Task: estimate the DFT-r2SCAN result for tetragonal VAu2Zn intermetallic (P4/mmm, no. 123).
Answer: shear modulus 48.0 GPa, elastic modulus 129 GPa, Poisson ratio 0.34, ρ 13.3 g/cc, bulk modulus 138 GPa and universal anisotropy 1.1

Task: estimate the DFT-r2SCAN result for YFeRuP2 (I-4m2).
Answer: absolute value of the nuclear quadrupole coupling constant of ruthenium 13.0 MHz, highest Ru NQR frequency 3.90 MHz, electric field gradient V_zz at P 4.71 ×10²¹ V/m² and η of the EFG at P 0.12

Task: estimate the DFT-r2SCAN result for tetragonal La2TiPt4Si3 (lanthanum titanium platinum silicide) (P-4m2, no. 115).
Answer: mean Bader effective charge Q_B of La 1.59 e, mean Bader effective charge Q_B of Ti 1.37 e, mean Bader effective charge Q_B of Pt -1.58 e and mean Bader effective charge Q_B of Si 0.59 e

Q: What does DFT-r2SCAN give for orthorhombic Sr4Cu3Ag intermetallic (Pmm2, no. 25)?
A: The cell volume per atom is 29.1 A^3/atom.

Q: What does DFT-r2SCAN give for tetragonal Tl3Cu2MgF9 (thallium copper magnesium fluoride) (P4/mmm, no. 123)?
A: The Cu–F nearest-neighbor distance is 2.04 Å, the Mg–F nearest-neighbor distance is 2.04 Å and the Tl–F nearest-neighbor distance is 2.88 Å.

Task: estimate the DFT-r2SCAN result for DyTmCu2O4 (P-3m1) (remark: 4f levels left out).
Answer: energy above the hull (EAH) 28 meV/atom and ρ 7.27 g/cc

Task: estimate the DFT-r2SCAN result for monoclinic Rb3La2NdO6 (rubidium lanthanum neodymium oxide) (C2/m, no. 12).
Answer: n-type DOS effective mass 1.5 m0, N_c at 300 K 4.4e+19 cm⁻³, splitting between the lowest and second-lowest conduction bands 0.62 eV, effective mass (holes) 3.8 m0, valence-band density-of-states effective mass 8.8 m0 and effective density of states in the valence band at 300 K 6.6e+20 cm⁻³

Task: estimate the DFT-r2SCAN result for cubic Ra4Au intermetallic (Pm-3m, no. 221).
Answer: mean Bader effective charge Q_B of Ra 0.41 e and mean Bader effective charge Q_B of Au -1.63 e